Computed values

Within PBEsol+SOC, LaPdSb2 (space group No. 129) (at the lattice parameters of UPdSb2) is found to have a DOS within ~0.4 eV of EF of 0.604 states/eV per atom.
C7H4BrNO (space group P21) (at 4 GPa) was studied in GW (G0W0@PBEsol), where its calculated minimum direct band gap equals 4.481 eV.
CuGaO2 (space group No. 33) ((010) biaxial strain, ε = -1.6%) was studied in hybrid DFT (HSE06), where its distance from Cu to its farthest first-shell neighbor equals 2.296 Å and its lattice strain perpendicular to the (010) planes equals 1.945 %.
Within PET-OMat-S (machine-learned potential), GeTa7 (space group No. 200) (at the lattice parameters of V7Ge) is found to have a polycrystalline P-wave velocity of 6.191 km s⁻¹, a polycrystalline transverse sound velocity of 2.883 km s⁻¹ and a θD^el of 405.9 K.
Within SCAN, MnRu2Zn (space group No. 225) (remark: not the ground state; doubtful) is found to have a formation energy of -0.05 eV/atom.
Within OFR2, Al2CoPd6 (space group No. 69) is found to have a DOS within ~0.2 eV of EF of 0.413 states/eV per atom, a near-EF spin polarization of -23.08 % and a maximum atom-resolved spin moment of 1.996 μ_B.
GeO8Zn6 (space group No. 225) (under 6 GPa pressure) was studied in DFT (r2SCAN), where its mean atomic volume equals 12.9 A^3/atom.
Br2Cl2CuTl2 (space group No. 139) was studied in DFT (PBEsol), where its DOS within ~0.2 eV of EF equals 0.470 states/eV per atom.
AgAlSc4Se8 (space group No. 111) (+1.2% uniaxial strain parallel to [100]) was studied in DFT-LDA (remark: doubtful), where its me* equals 1.92 mₑ.
CaPb2Nb3O9 (space group P-3m1) was studied in PBEsol+DMFT, where its largest persistent d-electron local moment in the paramagnet equals 0.182 μ_B, its highest instantaneous on-site magnetic moment of the d electrons equals 1.492 μ_B and its m*/m_band equals 1.203.
HfLuScTi5 (space group No. 38) was studied in MACE-MPA-0 (machine-learned potential), where its Voigt–Reuss–Hill shear modulus equals 42.59 GPa, its Hill-averaged Young's modulus equals 111.1 GPa, its Hill-averaged Poisson ratio equals 0.305, its polycrystalline P-wave velocity equals 4.747 km s⁻¹, its polycrystalline transverse sound velocity equals 2.515 km s⁻¹ and its θD^el equals 310.1 K.
VTa8 (space group I4/mmm) was studied in PET-OMAD-S (machine-learned potential), where its Voigt–Reuss–Hill shear modulus equals 28.32 GPa, its Hill-averaged Young's modulus equals 80.63 GPa, its C11 equals 212.7 GPa, its C12 equals 155.8 GPa, its C13 equals 156.7 GPa and its C33 equals 214.9 GPa.
ClF6Li (space group No. 148) was studied in DD-r2SCANH, where its calculated E_gap equals 6.89 eV.
Within hybrid DFT (HSE06), Al4CuGe2La (space group No. 166) (remark: doubtful: it includes the strain energy of another functional's geometry) is found to have a formation energy of -0.42 eV/atom.
NPtTi2V (space group No. 123) ((110) biaxial strain, ε = -0.5%) was studied in SCAN, where its DOS within ~0.2 eV of EF equals 0.539 states/eV per atom.
Within HISS+SOC, Pt6GaGe (space group I-42m) (-0.8% biaxial strain in the (001) plane) is found to have a DOS within ~0.2 eV of EF of 0.438 states/eV per atom.